Simulation summary

According to PBE0-D3(BJ)//ωB97X-D3(BJ), the electron-attachment-induced cleavage of vapor-phase CH2FBr into neutral CH2Br and the atomic fluorine anion (remark: not checked against measurements) has a thermochemical threshold energy at 0 K of 1.35 eV.

According to PW6B95-D3(BJ)//ωB97X-D3(BJ), the gas-phase protolysis AlH(CH3)2 + HCOOH → Al(HCOO)(CH3)2 + H2 (remark: the same calculation in ωB97M-V missed its lab check on activation energies; part of the path wasn't followed, so the barrier may be higher) has an activation enthalpy at 298 K (from separated reactants, singlet path) of -109.3 kJ/mol.

According to PBE0-D3(BJ)//ωB97X-D3(BJ), gaseous SbCl2⁻ (singlet, anion of: antimony dichloride) (remark: a ground state's spin is unsure) has an electronic energy of the triplet relative to the singlet of -0.04 eV.

According to HSE06 on r²SCAN geometries, an O atom (bonded to 3 In and 1 Zn at 2.03 to 2.27 Å) in amorphous In-Zn oxide (In:Zn = 1:1) (defect-free, quenched sample 1) (remark: such values missed their lab check; a learned potential made the glass) has a quadrupole coupling C_Q of ¹⁷O of -2.30 MHz.

According to PW6B95-D3(BJ)//ωB97X-D3(BJ), the entrance-channel complex of the gas-phase InF3 + Si2H6 → InHF2 + SiH3SiH2F exchange reaction (2S+1 = 1) (remark: not checked against measurements) has an enthalpy at 298 K relative to the separated reactants of -40.9 kJ/mol.

According to r2SCAN, the (101)/[010] symmetric tilt GB of rutile SnO2 has a shortest O-O distance of 2.61 Å, a shortest O-Sn distance of 2.03 Å and a shortest Sn-Sn distance of 3.20 Å.

According to transition-state theory on HSE06-D3(BJ)//r²SCAN+rVV10, the reaction O-H* + Ru(tmm)(CO)3 → O-Ru(CO)3(tmm·H)* (Ru(tmm)(CO)3 = tricarbonyl(trimethylenemethane)ruthenium) at a full inhibitor layer of bis(dimethylamino)dimethylsilane (bound by SiMe2(NMe2)2 + H* → SiC4H12N* + C2H7N; 3.1 per nm²), less one molecule per cell, on amorphous Ta2O5 with 4.7 OH per nm² (1.27 nm² cell, gas at 10 Pa) (remark: not checked against measurements; from a constrained structure, not a true saddle; one patch of a glass that a learned potential made; the product can fall back, so it assumes a further step that takes 1 s; the slab has a lower form; with estimated vibrations) has a log10 of the net rate per site in s⁻¹, ignoring competing reactions (150 °C) of -11.8, a log10 of the net rate per site in s⁻¹, ignoring competing reactions (250 °C) of -12.3 and a log10 of the net rate per site in s⁻¹, ignoring competing reactions (350 °C) of -12.6.

According to optB88-vdW//rev-vdW-DF2, adsorbed CHCCCHCHC on Ir(211) (remark: the same calculation in rev-vdW-DF2 missed its lab check) has a formation energy (against CH4(g) and H2(g)) of 5.87 eV.

At the r²SCAN with HSE06 band edges level, a Li_i center in alpha-Al2O3 (remark: a lower state may be missing) shows a highest stable charge of 1 e and a lowest stable charge of 0.00 e.

According to PBEsol, the band of the C-C stretch of CH bonded to two C and Ru (the higher in wavenumber of 2 such; 2 modes per cell) at the reacting site after the step O-H* + RuCp2 → O-Ru(C5H5)* + CpH on α-cristobalite SiO2(101) slab bearing 4.9 single silanols (≡Si-OH) per square nanometer of surface (cell covering 1.6 square nanometres) (remark: such values missed their lab check in r2SCAN+rVV10; the product may have lower forms) has a harmonic wavenumber (intensity-weighted mean) of 1352 cm-1.

According to r2SCAN, W on Hf's site next to interstitial O in HfZrO4 (Pc) (polar orthorhombic phase, Hf and Zr in alternate (001) planes, charge 0, on the O site with 2 Hf at 2.04 to 2.13 Å and 1 Zr at 2.17 Å, atom: Zr with 8 O at 2.01 to 2.39 Å, 2.4 Å from the defect) has a Bader charge of Zr (ground state) of 2.68 e and a change in the Bader charge of Zr (from the perfect crystal) of 0.01 e.

At the harmonic transition-state theory on r²SCAN+rVV10//rev-vdW-DF2 level, the reaction Ti(N(CH3)2)2* + H* → Ti(N(CH3)2)* + HN(CH3)2* on Al-terminated Al3Ti(110) (remark: the same calculation in rev-vdW-DF2 missed its lab check on barriers; may include the slab's own magnetism; the saddle is only one stage's, and another may be higher; DFT didn't follow the whole path) shows a log10 of the forward rate constant in s⁻¹ (200 °C, per site at unit coverages) of -3.6, a log10 of the forward rate constant in s⁻¹ (300 °C, per site at unit coverages) of -0.5 and a log10 of the forward rate constant in s⁻¹ (400 °C, per site at unit coverages) of 1.6.